## HfNbCSi (space group #160)
DFT (LDA) results
electronic DOS in a window of about ±0.2 eV centered on the Fermi energy: 0.698 states/eV per atom
avg. Fermi velocity v$_{F}$: 3.434 10⁵ m/s

## Pd$_{2}$GeSi (space group #4)
DFT-PBE results
electronic DOS in a window of about ±0.2 eV centered on the Fermi energy: 0.303 states/eV per atom

## MnCoP (space group #189)
DFT-PBE results
remark: doubtful
electronic DOS in a window of about ±0.2 eV centered on the Fermi energy: 0.525 states/eV per atom
spin polarisation near the Fermi level: -41.65 %

## ZrRuSi2 (space group Pmn21)
r²SCAN+rVV10 results
electronic DOS in a window of about ±0.2 eV centered on the Fermi energy: 0.477 states/eV per atom

## TiWS$_{2}$Te$_{2}$ (space group #187), at 1 GPa
r²SCAN+rVV10 results
electronic DOS in a window of about ±0.2 eV centered on the Fermi energy: 0.707 states/eV per atom

## TaNb$_{4}$As$_{5}$ (space group #12)
BLYP results
electronic DOS in a window of about ±0.2 eV centered on the Fermi energy: 0.619 states/eV per atom

## HfTiCo3GeSi3 (space group Pm)
DFT-PBEsol results
electronic DOS in a window of about ±0.2 eV centered on the Fermi energy: 0.628 states/eV per atom

## Cu5S4Se (space group R3m)
DFT-PBEsol results
electronic DOS in a window of about ±0.2 eV centered on the Fermi energy: 0.774 states/eV per atom

## PtNiAl$_{3}$ (space group #156), (0001) in-plane biaxial strain of +3%
DFT-PBE results
electronic DOS in a window of about ±0.2 eV centered on the Fermi energy: 0.230 states/eV per atom
E$_{strained}$ − E$_{unstrained}$: 23.02 meV atom⁻¹
⟨σ$_{∥}$⟩ (tension positive): 7.790 GPa

## CaZrCd$_{4}$Sb$_{4}$ (space group #10)
DFT-PBEsol results
remark: doubtful
electronic DOS in a window of about ±0.2 eV centered on the Fermi energy: 0.351 states/eV per atom

## InGaNAs (space group R3m)
AM05 results
electronic DOS in a window of about ±0.2 eV centered on the Fermi energy: 0.299 states/eV per atom

## GaAlAs$_{2}$ (space group #164)
optB88-vdW results
electronic DOS in a window of about ±0.2 eV centered on the Fermi energy: 0.441 states/eV per atom
avg. Fermi velocity v$_{F}$: 6.693 10⁵ m/s

## Fe3CdSn (space group R3m), +1.5% biaxial strain in the (0001) plane, other dimensions held
DFT-PBE results
electronic DOS in a window of about ±0.2 eV centered on the Fermi energy: 0.925 states/eV per atom
spin polarisation near the Fermi level: -43.58 %
largest atomic spin magnetic moment: 2.283 μB
E$_{strained}$ − E$_{unstrained}$: 4.084 meV atom⁻¹
⟨σ$_{∥}$⟩ (tension positive): 3.003 GPa

## GeBi$_{2}$S$_{4}$, freestanding sheet, in the GeBi$_{2}$Se$_{4}$ lattice
SCAN results
electronic DOS in a window of about ±0.2 eV centered on the Fermi energy: 0.219 states/eV per atom

## TaNbP2 (space group P3m1)
r²SCAN+SOC results
remark: doubtful
electronic DOS in a window of about ±0.2 eV centered on the Fermi energy: 0.411 states/eV per atom

## Nb$_{2}$SSe$_{2}$Te (space group #156), in the Mo$_{2}$SSe$_{2}$Te lattice
PBE+D3(BJ) results
electronic DOS in a window of about ±0.2 eV centered on the Fermi energy: 1.155 states/eV per atom

## MoGeSi (space group #107), +3% (001) biaxial strain, out-of-plane dimension fixed
DFT-PBEsol results
remark: doubtful
electronic DOS in a window of about ±0.2 eV centered on the Fermi energy: 0.130 states/eV per atom

## Co$_{2}$Ni$_{2}$SiGe (space group #156)
LDA (VWN) results
electronic DOS in a window of about ±0.2 eV centered on the Fermi energy: 0.761 states/eV per atom
largest atomic spin magnetic moment: 0.000 μB

## ZrIr3B2 (space group P6/mmm)
DFT (LDA) results
electronic DOS in a window of about ±0.2 eV centered on the Fermi energy: 0.385 states/eV per atom

## Zr$_{2}$VCN$_{2}$ (space group #164)
DFT (LDA) results
remark: doubtful
electronic DOS in a window of about ±0.2 eV centered on the Fermi energy: 0.454 states/eV per atom

## SnZr$_{2}$CGe$_{2}$ (space group #119), (001) in-plane biaxial strain of -1.5%
LAK results
electronic DOS in a window of about ±0.2 eV centered on the Fermi energy: 0.397 states/eV per atom
⟨σ$_{∥}$⟩ (tension positive): -1.374 GPa

## Hf$_{2}$Si$_{3}$C$_{4}$Ge (space group #160), (0001) in-plane biaxial strain of +3%
DFT-PBE results
electronic DOS in a window of about ±0.2 eV centered on the Fermi energy: 0.162 states/eV per atom

## Ni$_{2}$RuCuAl$_{2}$ (space group #115)
DFT-PBE results
electronic DOS in a window of about ±0.2 eV centered on the Fermi energy: 0.849 states/eV per atom

## ZrSeTe, freestanding sheet
MS2 results
electronic DOS in a window of about ±0.2 eV centered on the Fermi energy: 0.187 states/eV per atom